Task: estimate the r2SCAN+rVV10 result for CsNaHgSe (P4/nmm).
Answer: n-type DOS effective mass 0.62 m_e, 300 K effective density of conduction-band states NC 1.2e+19 cm⁻³, CB1–CB2 separation 0.00 eV, hole effective mass mh* 2.0 m_e, valence-band density-of-states effective mass 4.5 m_e and valence-band effective DOS at 300 K 2.4e+20 cm⁻³

Q: What does r2SCAN give for SrPrCuSe2S (Cmcm)?
A: The n-type DOS effective mass is 0.66 m_e, the 300 K effective density of conduction-band states NC is 1.4e+19 cm⁻³, the CB1–CB2 separation is 0.40 eV, the hole effective mass mh* is 1.1 m_e, the valence-band density-of-states effective mass is 1.4 m_e and the valence-band effective DOS at 300 K is 4e+19 cm⁻³.

Task: estimate the r2SCAN+U result for RaCaFe4O8 (P-31m).
Answer: n-type DOS effective mass 31 m_e, 300 K effective density of conduction-band states NC 4.4e+21 cm⁻³, splitting between the lowest CB and the next like-spin CB 0.00 eV, hole effective mass mh* 4.3 m_e, valence-band density-of-states effective mass 7.6 m_e and valence-band effective DOS at 300 K 5.3e+20 cm⁻³

Task: estimate the r2SCAN+rVV10 result for ThHTeBr (R3m).
Answer: n-type DOS effective mass 5.5 m_e, 300 K effective density of conduction-band states NC 3.2e+20 cm⁻³, CB1–CB2 separation 0.36 eV, hole effective mass mh* 1.1 m_e, valence-band density-of-states effective mass 4.3 m_e and valence-band effective DOS at 300 K 2.2e+20 cm⁻³

Q: What does r2SCAN give for Ti3O3N2 (Cmc2_1)?
A: The n-type DOS effective mass is 4.1 m_e, the 300 K effective density of conduction-band states NC is 2.1e+20 cm⁻³, the CB1–CB2 separation is 0.00 eV, the hole effective mass mh* is 2.1 m_e, the valence-band density-of-states effective mass is 2.8 m_e and the valence-band effective DOS at 300 K is 1.2e+20 cm⁻³.

Q: What does r2SCAN+rVV10 give for Rb2AgI3 (Pnma)?
A: The n-type DOS effective mass is 0.34 m_e, the 300 K effective density of conduction-band states NC is 4.9e+18 cm⁻³, the CB1–CB2 separation is 0.24 eV, the hole effective mass mh* is 6.0 m_e, the valence-band density-of-states effective mass is 6.6 m_e and the valence-band effective DOS at 300 K is 4.3e+20 cm⁻³.

Q: What does r2SCAN+rVV10 give for KHg2AlS4 (I222)?
A: The n-type DOS effective mass is 0.30 m_e, the 300 K effective density of conduction-band states NC is 4.1e+18 cm⁻³, the CB1–CB2 separation is 2.82 eV, the hole effective mass mh* is 1.8 m_e, the valence-band density-of-states effective mass is 2.0 m_e and the valence-band effective DOS at 300 K is 7.3e+19 cm⁻³.

Q: What does r2SCAN give for BiZnO3 (P-1)?
A: The n-type DOS effective mass is 2.4 m_e, the 300 K effective density of conduction-band states NC is 9.6e+19 cm⁻³, the CB1–CB2 separation is 0.29 eV, the hole effective mass mh* is 2.3 m_e, the valence-band density-of-states effective mass is 3.3 m_e and the valence-band effective DOS at 300 K is 1.5e+20 cm⁻³.

Task: estimate the r2SCAN+U result for Ba2FeScO6 (Fm-3m).
Answer: n-type DOS effective mass 17 m_e, 300 K effective density of conduction-band states NC 1.7e+21 cm⁻³, splitting between the lowest CB and the next like-spin CB 0.00 eV, hole effective mass mh* 2.3 m_e, valence-band density-of-states effective mass 6.7 m_e and valence-band effective DOS at 300 K 4.3e+20 cm⁻³

Measurements on CdGeAs2 (I-42d) find a hole mass of 0.3 m_e (chalcopyrite, 300 K).
Q: What does r2SCAN+rVV10 give for chalcopyrite CdGeAs2 (I-42d)?
A: The n-type DOS effective mass is 0.025 m_e, the 300 K effective density of conduction-band states NC is 1e+17 cm⁻³, the CB1–CB2 separation is 1.16 eV, the hole effective mass mh* is 0.18 m_e, the valence-band density-of-states effective mass is 0.24 m_e and the valence-band effective DOS at 300 K is 2.9e+18 cm⁻³.

Q: What does r2SCAN+U give for Mg30ZnMnO32 (P4/mmm)?
A: The n-type DOS effective mass is 0.24 m_e, the 300 K effective density of conduction-band states NC is 3e+18 cm⁻³, the splitting between the lowest CB and the next like-spin CB is 1.07 eV, the energy distance to the bottom of the conduction band of opposite spin is 0.07 eV, the hole effective mass mh* is 33 m_e and the valence-band density-of-states effective mass is 12 m_e.

Task: estimate the r2SCAN+U result for CsRbFeF6 (I-4m2).
Answer: n-type DOS effective mass 2.5 m_e, 300 K effective density of conduction-band states NC 9.9e+19 cm⁻³, energy distance to the bottom of the conduction band of opposite spin 1.82 eV, hole effective mass mh* 13 m_e, valence-band density-of-states effective mass 10 m_e and valence-band effective DOS at 300 K 8e+20 cm⁻³

Q: What does r2SCAN+rVV10 give for Rb2LiPS4 (P-1)?
A: The n-type DOS effective mass is 4.0 m_e, the 300 K effective density of conduction-band states NC is 2e+20 cm⁻³, the CB1–CB2 separation is 0.01 eV, the hole effective mass mh* is 3.7 m_e, the valence-band density-of-states effective mass is 6.1 m_e and the valence-band effective DOS at 300 K is 3.8e+20 cm⁻³.

Task: estimate the r2SCAN+U result for CrSiF6 (P-1).
Answer: n-type DOS effective mass 9.0 m_e, 300 K effective density of conduction-band states NC 6.8e+20 cm⁻³, splitting between the lowest CB and the next like-spin CB 3.08 eV, energy distance to the bottom of the conduction band of opposite spin 2.13 eV, hole effective mass mh* 31 m_e and valence-band density-of-states effective mass 17 m_e

Q: What does r2SCAN give for anorthite (CAS2) (P-1)?
A: The n-type DOS effective mass is 0.48 m_e, the 300 K effective density of conduction-band states NC is 8.2e+18 cm⁻³, the CB1–CB2 separation is 1.56 eV, the hole effective mass mh* is 11 m_e, the valence-band density-of-states effective mass is 12 m_e and the valence-band effective DOS at 300 K is 9.8e+20 cm⁻³.

Q: What does r2SCAN give for KTlCr2O8 (P-3)?
A: The n-type DOS effective mass is 3.6 m_e, the 300 K effective density of conduction-band states NC is 1.7e+20 cm⁻³, the CB1–CB2 separation is 0.72 eV, the hole effective mass mh* is 4.5 m_e, the valence-band density-of-states effective mass is 9.1 m_e and the valence-band effective DOS at 300 K is 6.8e+20 cm⁻³.